Ga2GeO5 (P-1, triclinic), temperature: 300 by r²SCAN → lattice thermal conductivity along c at 300 K by the Boltzmann equation in r2SCAN 10.58 W/(m K)
Be2Al2O5 (C2221) by r²SCAN → density 3.53 g/cm³, cohesive energy 6.25 eV/atom
Si2(CN2)N2 (Aea2) by r²SCAN (remark: without LO-TO splitting) → highest zone-center phonon frequency 2334 cm-1
KNbN2 (I-42d) by SCAN → volume 18.1 Å³/atom
Nd4Cd15S21 (neodymium cadmium sulfide) (Cm, monoclinic) by r²SCAN → volume 26.3 Å³/atom
ZrMnFe4 (F-43m) by r²SCAN → formation energy -0.11 eV/atom
Sc2Ti3O9 (Cc) by r²SCAN → formation energy -3.49 eV/atom
Li2PdH4 (lithium palladium hydride) (I4/mmm, tetragonal) by GGA-PBEsol → bulk modulus 62 GPa
Os2B (osmium boride) (P63/mmc, hexagonal), spin-orbit: if heavy by the Boltzmann equation for a metal (r2SCAN, scaled by Ziman's formula, with PBEsol's spin-orbit correction) → phonon-limited resistivity at 77 K by Ziman's formula in r2SCAN, with any correction for spin-orbit coupling 1.14 μΩ cm
NaAgPa2N4 (P-3m1) by HSE → electronic permittivity 6.43, lowest optical vibration at Γ 30 cm⁻¹, highest vibration at Γ, with the longitudinal shift 665 cm⁻¹
Hf2Cs4OF12 (P1, triclinic) by HSE → calculated least direct gap 6.16 eV
W4Ta2Er4TlRbO24 (P21, monoclinic) by PBE0 → density 5.42 g/cm³, energy above competing phases 52 meV/atom